HSE06 gives As on O's site in monoclinic ZrO2 (P21/c) (charge +2, spin 1/2, on the O site with 3 Zr at a mean 2.09 Å, about C1 symmetry, nucleus: O with 3 Zr at 2.10 to 2.23 Å and 1 As at 2.28 Å, 2.28 Å from the atom with the most spin) (remark: this charge is never the stable one) a ¹⁷O HFC principal value Aii (lowest in magnitude) of -11.3 MHz, a principal component of A(¹⁷O) with the second-largest magnitude of -11.9 MHz, a ¹⁷O A-tensor eigenvalue of largest magnitude of -39.1 MHz and an A_iso^core(¹⁷O) of 7.23 MHz.
B3LYP-D4/C-PCM gives the Ga(OH)2(H2O)-OSn(OH)3 + HF reaction in water (Ga-O cleavage, cluster model of In, Ga, Zn or Sn oxide, e.g. IGZO, ITO) (microsolvated by 3 extra waters, 1 mol/L etchant, metal binds the entering ligand first) (remark: this method missed its lab check; the metal has fewer neighbors than in many solids, so may react far more easily than its film; the metal may hold too few waters; ωB97M-V's barriers on metals are below measured ones; forms with a further bridge, which can be much lower, were left out) a ΔG at 25 °C from the lower to the upper of the two points defining the ωB97M-V barrier of 47.8 kJ/mol.
transition-state theory on rev-vdW-DF2//r2SCAN+rVV10 gives the reaction MoCl5 → MoCl4* + Cl* at a full inhibitor layer of bis(dimethylamino)dimethylsilane (bound by SiMe2(NMe2)2 → SiC6H17N2* + ½ H2; 2.0 per nm²), less one molecule per cell, on bare Mo(110) (1.54 nm² cell, gas at 10 Pa) (remark: not checked against measurements; an upper limit; with estimated vibrations) a log10 of the reactive uptake coefficient at 400 °C of 0.0.
ωB97X-D3(BJ) predicts that the gas-phase reaction MoO2Br2 + cyclo[OSiH2OSiH2OSiH2OSiH2] → MoO2(OSiH2OSiH2OSiH2OSiH2Br)Br (second reactant: a molecular model of a siloxane ring of four Si; surface modeled: silica) has a d(Mo-Br) for the reacting bond of reactant 1 of 2.38 Å, a MBO of the reacting Mo–Br bond in reactant 1 of 1.03, a Hirshfeld charge of Mo in the first reactant of 0.83 e, a R_Si–O (reacting bond in reactant 2) of 1.63 Å, a Mayer bond order of the reacting Si-O bond in the second reactant of 1.12 and a Hirshfeld atomic charge of Si at the reaction center in reactant 2 of 0.5 e.